formula; symmetry; method; ΔH_f [eV atom⁻¹]; experiment
Sr2Ge3O8; C2/m, #12; r2SCAN+rVV10; -2.38; -
ZnO; F-43m; r2SCAN+rVV10; -1.66; ZnO (P63mc): formation enthalpy -348.28 kJ/mol (298.15 K)
Sr4In3; C2/c; r2SCAN meta-GGA; -0.45; -
scandium hafnium nitride (Sc2HfN3); P-3m1, #164; r2SCAN meta-GGA; -2.16; -
HfZrTi2P2; I4mm; r2SCAN meta-GGA; -1.24; -
zinc blende manganese mononitride; F-43m, #216; DFT (PBEsol); -0.41; -
sodium niobium oxide (NaNb2O4); Imm2, #44; r2SCAN meta-GGA; -2.53; -
V4C3H; R-3m, #166; r2SCAN meta-GGA; -0.57; -
Nb2O14S3; Pna21, #33; r2SCAN+rVV10; -1.91; -
InCu2BS4; I-4, #82; r2SCAN meta-GGA; -0.52; -
YHf3Ir2; Fmm2; r2SCAN meta-GGA; -0.70; -
Tm3Al5O12; Ia-3d; HSE06+D3; -3.54; -
Heusler ScCu2In; Fm-3m; r2SCAN meta-GGA; -0.36; -
strontium lanthanum copper silicide (SrLaCuSi3); Cmmm, #65; r2SCAN meta-GGA; -0.66; -
AlICl2; C2/m, #12; r2SCAN+rVV10; -1.42; -
Sc2TcSi2; P4/mbm; r2SCAN meta-GGA; -0.82; -
calcium yttrium oxide (Ca5YO6); C2/m, #12; r2SCAN meta-GGA; -3.17; -
CdNaSbS3; C2/c, #15; r2SCAN+rVV10; -0.80; -
Bi3InSe6; R3m; rev-vdW-DF2; -0.41; -
Li3Mg8Ag intermetallic; C2/m, #12; r2SCAN meta-GGA; -0.09; -
SeF4 (selenium(IV) fluoride); P212121, #19; HSE06+D3; -1.74; -
ordered Cd0.8Zn0.2Te; R3m, #160; r2SCAN meta-GGA; -0.55; -
cubic scandium sesquioxide; -; r2SCAN0; -3.95; formation enthalpy -1909 kJ/mol (cubic)
MoGdO4F; P21/c, #14; r2SCAN+U; -2.96; -